Computed values

* 6-atom Au cluster on the TiN(111) surface terminated with a monolayer of NH substituting for the next N layer, lowest heaped or upright form: r2SCAN+rVV10 (remark: an idealized termination) shortest Au-Au distance within the cluster 2.61 Å, shortest distance to a surface N atom 2.20 Å, net Bader charge on the cluster -0.31 e, net Hirshfeld spin moment on the cluster 0.0 μB, adhesion energy against the free cluster frozen in this shape (positive if bound) 2.27 eV